DFT results

Ag on Si's site in α-quartz SiO2 in P3221 (net spin 1 μB at charge 0 and 0 μB at charge -1) was studied in HISS (remark: a lower electronic state was found; such values missed their lab check), where its energy released on relaxing charge state 0 from the equilibrium geometry of charge state -1 to its own equals 1.40 eV and its energy released on relaxing charge state -1 from the equilibrium geometry of charge state 0 to its own equals 2.06 eV.
A N substitutional on C next to N at an interstitial site in 4H-SiC (on the quasi-cubic site of C, net spin 1 μB at charge +1 and 0 μB at charge 0, in a metastable form at charge 0) was studied in HSE06 (remark: it has rearranged away from the named sites; such values missed their lab check), where its energy released on relaxing charge state +1 from the equilibrium geometry of charge state 0 to its own equals 1.18 eV, its S (q = +1, from the q = 0 geometry) equals 24, its effective phonon energy ħΩ in charge state +1, along the +1/0 configuration coordinate equals 48 meV, its energy released on relaxing charge state 0 from the equilibrium geometry of charge state +1 to its own equals 0.98 eV, its S (q = 0, from the q = +1 geometry) equals 16 and its effective phonon energy ħΩ in charge state 0, along the +1/0 configuration coordinate equals 57 meV.
A Ga vacancy next to H at an interstitial site in β-Ga2O3 (on the Ga site with 4 O neighbours at a mean 1.84 Å, net spin 1 μB at charge +1 and 2 μB at charge 0, in a metastable form at charge +1) was studied in HISS (remark: may be a broken-symmetry spin state; one charge is never the lowest (negative U); the spin is unsure; such values missed their lab check), where its energy released on relaxing charge state +1 from the equilibrium geometry of charge state 0 to its own equals 1.42 eV, its S (q = +1, from the q = 0 geometry) equals 34, its effective phonon energy ħΩ in charge state +1, along the +1/0 configuration coordinate equals 37 meV, its energy released on relaxing charge state 0 from the equilibrium geometry of charge state +1 to its own equals 1.50 eV, its S (q = 0, from the q = +1 geometry) equals 33 and its effective phonon energy ħΩ in charge state 0, along the +1/0 configuration coordinate equals 41 meV.
Within r2SCAN, a C substitutional on Al next to an O vacancy in sapphire (Al2O3) (net spin 0 μB at charge +3 and 1 μB at charge +2, in a metastable form at charge +3) (remark: one charge is never the lowest (negative U); such values missed their lab check) is found to have an energy released on relaxing charge state +3 from the equilibrium geometry of charge state +2 to its own of 2.14 eV, a S (q = +3, from the q = +2 geometry) of 28, an effective phonon energy ħΩ in charge state +3, along the +3/+2 configuration coordinate of 70 meV, an energy released on relaxing charge state +2 from the equilibrium geometry of charge state +3 to its own of 2.17 eV, a S (q = +2, from the q = +3 geometry) of 27 and an effective phonon energy ħΩ in charge state +2, along the +3/+2 configuration coordinate of 77 meV.
Within DD-r2SCAN, a Si substitutional on Al next to a N vacancy in AlN (net spin 0 μB at charge 0 and 1 μB at charge -1) (remark: a lower electronic state was found; such values missed their lab check) is found to have an energy released on relaxing charge state 0 from the equilibrium geometry of charge state -1 to its own of 0.85 eV, a S (q = 0, from the q = -1 geometry) of 16, an effective phonon energy ħΩ in charge state 0, along the 0/-1 configuration coordinate of 46 meV, an energy released on relaxing charge state -1 from the equilibrium geometry of charge state 0 to its own of 0.84 eV, a S (q = -1, from the q = 0 geometry) of 15 and an effective phonon energy ħΩ in charge state -1, along the 0/-1 configuration coordinate of 48 meV.
Substitutional Tc in Si (net spin 2 μB at charge +1 and 1 μB at charge 0) was studied in DD-r2SCAN (remark: such values missed their lab check), where its energy released on relaxing charge state +1 from the equilibrium geometry of charge state 0 to its own equals 0.07 eV, its S (q = +1, from the q = 0 geometry) equals 2.0, its effective phonon energy ħΩ in charge state +1, along the +1/0 configuration coordinate equals 35 meV, its energy released on relaxing charge state 0 from the equilibrium geometry of charge state +1 to its own equals 0.08 eV, its S (q = 0, from the q = +1 geometry) equals 2.1 and its effective phonon energy ħΩ in charge state 0, along the +1/0 configuration coordinate equals 37 meV.
Fe on Hf's site in HfZrO4 in Pc (net spin 5 μB at charge +1 and 6 μB at charge 0) was studied in r2SCAN (remark: the same atoms are lower as another defect; the spin is unsure; a lower electronic state was found; from an extrapolated curve; such values missed their lab check), where its energy released on relaxing charge state +1 from the equilibrium geometry of charge state 0 to its own equals 0.86 eV and its S (q = +1, from the q = 0 geometry) equals 22.
C on O's site in HfO2 in Pca21 (on the O site with 3 Hf neighbours at a mean 2.10 Å, net spin 0 μB at charge 0 and 1 μB at charge -1, in a metastable form at charge -1) was studied in HSE06 (remark: a lower electronic state was found; such values missed their lab check), where its energy released on relaxing charge state 0 from the equilibrium geometry of charge state -1 to its own equals 1.34 eV.
Within r2SCAN, a Pt substitutional on Zr in monoclinic ZrO2 (net spin 1 μB at charge -1 and 0 μB at charge -2, in a metastable form at charge -1) (remark: one charge is never the lowest (negative U); such values missed their lab check) is found to have an energy released on relaxing charge state -1 from the equilibrium geometry of charge state -2 to its own of 0.88 eV, a S (q = -1, from the q = -2 geometry) of 28, an effective phonon energy ħΩ in charge state -1, along the -1/-2 configuration coordinate of 25 meV, an energy released on relaxing charge state -2 from the equilibrium geometry of charge state -1 to its own of 0.99 eV, a S (q = -2, from the q = -1 geometry) of 30 and an effective phonon energy ħΩ in charge state -2, along the -1/-2 configuration coordinate of 27 meV.
C on Si's site next to C on Si's site in beta-Si3N4 in P63/m (net spin 1 μB at charge +1 and 0 μB at charge 0, in a metastable form at charge +1) was studied in r2SCAN (remark: the pair isn't bound at some charges; from an extrapolated curve; such values missed their lab check), where its energy released on relaxing charge state +1 from the equilibrium geometry of charge state 0 to its own equals 0.57 eV and its S (q = +1, from the q = 0 geometry) equals 8.3.